{"formula": "spinel Cr2MgO4", "xc": "Boltzmann equation in r2SCAN+U", "remark": "without scattering by spins", "lattice thermal conductivity anisotropy κ_max/κ_min at room temperature (r2SCAN+U, BTE)": 1.00, "lowest directional κL at room temperature (r2SCAN+U, phonon BTE) [W/(m·K)]": 58.84, "orientation-averaged phonon thermal conductivity at room temperature from r²SCAN+U Boltzmann transport calculations [W/(m·K)]": 58.84}
{"formula": "CdAg2GeS4", "sg": "I-4", "case": "(101) slab", "xc": "DFT (r2SCAN)", "remark": "may be polar", "surface energy γ [J m-2]": 0.41}
{"formula": "Cd4MgTe5", "sg": "I-4m2", "case": "temperature: 300, mass of: Cd, mass: 200.6", "xc": "Boltzmann equation in PET-MAD, on a structure that the potential relaxed and DFT didn't, with Cd's mass set to 200.6", "relative coherence contribution to the lattice thermal conductivity at room temperature (BTE, machine-learned potential, mass of one element modified) [%]": 2.24, "relative contribution of four-phonon processes to the scattering of heat-carrying modes at room temperature, from the Boltzmann transport equation with a machine-learned potential and one element's atomic mass modified [%]": 32.6, "mean free path Λ50 at which the normalized cumulative κ_lat reaches 0.5 (BTE with an ML potential, one element's mass modified, T = 300 K) [nm]": 119.4, "κ_lat(300 K) along the a axis from the BTE with MLIP force constants and mass substitution on one element [W/(m·K)]": 3.03, "b-axis lattice thermal conductivity κ_lat at room temperature with mass substitution on one element (machine-learned interatomic potential, phonon BTE) [W/(m·K)]": 3.03, "lattice thermal conductivity along the c axis at room temperature (BTE, machine-learning potential) with the atomic mass of one element changed [W/(m·K)]": 2.70}
{"formula": "AgZnSe2O8", "sg": "C2/m", "xc": "HSE06, on the structure from r2SCAN", "optical dielectric constant": 3.75}
{"formula": "GaEr3S6", "sg": "Cmc2_1", "xc": "r2SCAN+rVV10", "bulk modulus B [GPa]": 76}
{"formula": "BaBi2O4", "sg": "C2/m", "xc": "r2SCAN+rVV10", "phonon thermal conductivity κph in the direction where it is highest, from the Boltzmann equation with r2SCAN at room temperature [W/(m·K)]": 5.04}
{"formula": "V2O3", "sg": "Ibca", "xc": "r2SCAN+U", "remark": "the magnetic order is undecided", "magnetic moment per atom [Bohr magnetons per atom]": 0.00}
{"formula": "Pd2MnZn2O8", "sg": "C2/m", "xc": "a learned potential, harmonic, on a structure that the potential relaxed and DFT didn't", "frequency of the softest zone-centre optic mode with a machine-learning interatomic potential (negative when imaginary) [1/cm]": 131, "ω_max(Γ) (MLIP, no LO-TO splitting) [1/cm]": 696, "lowest phonon frequency at cell-doubling wavevectors from a machine-learning potential (negative if imaginary) [1/cm]": 29, "largest imaginary phonon frequency from a machine-learning potential (given as negative, 0 if none) [1/cm]": 0, "MLIP maximum phonon frequency [1/cm]": 721, "first moment of the normalised phonon DOS from a machine-learned potential [1/cm]": 397}
{"formula": "LuPrSe3", "sg": "Cmcm", "xc": "DFT (r2SCAN)", "r2SCAN phonon thermal conductivity in the a direction at room temperature from Boltzmann transport theory [W/(m·K)]": 2.94, "lattice thermal cond. κ_latt ∥ b (T = 300 K, r2SCAN, Boltzmann eq.) [W/(m·K)]": 1.63, "lattice thermal conductivity along [001] at room temperature obtained by solving the BTE with r2SCAN force constants [W/(m·K)]": 1.68, "κ-weighted median phonon MFP (r2SCAN, BTE, 300 K) [nm]": 12.4, "average lattice thermal conductivity κL at room temperature without isotope scattering (Boltzmann transport equation, r2SCAN) [W/(m·K)]": 2.11, "4-phonon to total scattering rate ratio for heat-carrying modes (phonon BTE, r2SCAN, 300 K) [%]": 10.0}
{"formula": "Zr2Y3Sb3", "sg": "P4/mmm", "case": "spin-orbit: if heavy", "xc": "Ziman's formula (on r2SCAN's electron-phonon coupling, with PBEsol's spin-orbit correction)", "phonon-limited TCR at room temperature (r2SCAN, including any SOC correction) [% per K]": 0.353}
{"formula": "CuNi2B", "sg": "C2/m", "case": "(112) slab, non-spin-polarized", "xc": "DFT (r2SCAN)", "work function [eV]": 5.09}
{"formula": "Sr2Si5N8", "sg": "Pmn2_1", "xc": "r2SCAN, static, by perturbation theory", "max. static d_eff (all polarizations parallel) [pm/V]": 2.00, "static powder d_eff [pm/V]": 1.339}